Computed values

When the gas-phase reaction Ru(Me-amd)2(CO)2 + NH3 → Ru(NH2)(Me-amd)(CO)2 + HMe-amd (Me-amd: N,N'-dimethylacetamidinato) is calculated with PBE0-D3(BJ) (remark: not checked against measurements; the saddle lies below the separated products; the reactants first form a complex; the barrier from the reactants' complex may be much higher), the single-step enthalpy of the transition state relative to separated reactants at 298 K is -19.9 kJ mol⁻¹ and the activation entropy ΔS‡ at 298 K and 1 bar, elementary step, referenced to the isolated reactants is -171 J/(mol K). We ran PBE0-D3(BJ) on the gas-phase reaction Zr(NHMe)(NMe2)3 → ZrH(NMe2)3 + HN=CH2 (remark: not checked against measurements; the saddle lies below the separated products) and found that its Δ‡H at 298 K (one step) is 181.8 kJ mol⁻¹ and its Δ‡S (one step, 298 K, 1 bar) is -19 J/(mol K). When the gas-phase reaction CH2CHOH → C2H2 + H2O is calculated with r2SCAN-D4//PBE0-D3(BJ) (remark: the same calculation in ωB97M-V missed its lab check on main-group barriers), the one-step enthalpy of activation, 298 K is 323.5 kJ mol⁻¹. When the gas-phase reaction SiMe2(NMe2)2 + HF → SiMe2F(NMe2) + HNMe2 is calculated with PBE0-D3(BJ) (remark: not checked against measurements; the barrier from the reactants' complex may be much higher), the single-step enthalpy of the transition state relative to separated reactants at 298 K is 10.5 kJ mol⁻¹ and the activation entropy ΔS‡ at 298 K and 1 bar, elementary step, referenced to the isolated reactants is -155 J/(mol K). When the gas-phase reaction RhO2 → Rh + O2 is calculated with r2SCAN+rVV10//PBE0-D3(BJ) (remark: the same calculation in ωB97M-V missed its lab check on main-group barriers; the saddle lies below the separated products), the one-step enthalpy of activation, 298 K is 311.7 kJ mol⁻¹. When the gas-phase reaction TaI5 + H2S → TaI4(SH) + HI is calculated with CCSD(T)//PBE0-D3(BJ) (remark: not checked against measurements; the barrier from the reactants' complex may be much higher), the single-step enthalpy of the transition state relative to separated reactants at 298 K is 23.5 kJ mol⁻¹. When the gas-phase reaction TiH(NMe2)3 → Ti(NMe2)2 + HNMe2 is calculated with PBE0-D3(BJ) (remark: not checked against measurements; the saddle lies below the separated products; the products need a change of spin), the Δ‡H at 298 K (one step) is 203.3 kJ mol⁻¹ and the Δ‡S (one step, 298 K, 1 bar) is 16 J/(mol K). We ran PBE0-D3(BJ)//ωB97X-D3(BJ) on the gas-phase reaction Hf(CH3)2Cp2 + SiH(OSiH3)3 → Hf(Si(OSiH3)3)(CH3)Cp2 + CH4 (second reactant: a molecular model of a hydride; surface modeled: silica) (remark: not checked against measurements) and found that its enthalpy of the singlet transition state relative to the separated reactants at 298 K is 90.5 kJ mol⁻¹. When the gas-phase abstraction Ir(MeCp)(chd) + NH2 → Ir(cyclo[CH2CHCHCHCHCH])(MeCp) + NH3 (chd: 1,3-cyclohexadiene) is calculated with ωB97M-V//ωB97X-D3(BJ) (remark: this method missed its lab check on activation energies), the ΔH‡ (298 K, doublet path, vs. separated reactants) is 14.5 kJ mol⁻¹. We ran ωB97M(2)//PBE0-D3(BJ) on the gas-phase reaction SiHMe(OEt)2 + HF → SiHF(OEt)2 + CH4 (remark: not checked against measurements; the barrier from the reactants' complex may be much higher) and found that its single-step enthalpy of the transition state relative to separated reactants at 298 K is 134.0 kJ mol⁻¹. When the gas-phase reaction Al(N(CH3)2)2(Me-amd) → AlH(N(CH3)2)(Me-amd) + CH3NCH2 (Me-amd: N,N'-dimethylacetamidinate) is calculated with optB88-vdW//PBE0-D3(BJ) (remark: the same calculation in ωB97M-V missed its lab check on main-group barriers), the one-step enthalpy of activation, 298 K is 187.0 kJ mol⁻¹. When the gas-phase reaction MoF6 + SiH(NH2)3 → MoHF5 + SiF(NH2)3 (second reactant: a molecular model of a hydride on nitride; surface modeled: silicon nitride) is calculated with PW6B95-D3(BJ)//ωB97X-D3(BJ) (remark: not checked against measurements), the enthalpy of the singlet transition state relative to the separated reactants at 298 K is 15.6 kJ mol⁻¹. We ran PBE0-D3(BJ)//ωB97X-D3(BJ) on the gas-phase silylation Ni(CH2CHCH2)Cp + SiH4 → Ni(CH2CHCH2)(SiH3) + CpH (remark: not checked against measurements; the saddle lies below the separated products; part of the path wasn't followed, so the barrier may be higher) and found that its enthalpy of the singlet transition state relative to the separated reactants at 298 K is 90.8 kJ mol⁻¹. When the gas-phase reaction InMe2Et → InHMe2 + C2H4 is calculated with ωB97M(2)//PBE0-D3(BJ) (remark: not checked against measurements), the Δ‡H at 298 K (one step) is 151.8 kJ mol⁻¹. When the gas-phase reaction Al(N(CH3)2)2(dmap) → Al(CH3N(CH2)CH2CH(CH3)O)(N(CH3)2) + HN(CH3)2 (dmap: 1-dimethylamino-2-propoxide) is calculated with optB88-vdW//PBE0-D3(BJ) (remark: the same calculation in ωB97M-V missed its lab check on main-group barriers; the saddle lies below the separated products), the one-step enthalpy of activation, 298 K is 158.3 kJ mol⁻¹. When the gas-phase reaction Hf(NMe2)3(StBu) → Hf(NMe2)3(SH) + Me2C=CH2 is calculated with CCSD(T)//PBE0-D3(BJ) (remark: not checked against measurements), the Δ‡H at 298 K (one step) is 230.3 kJ mol⁻¹.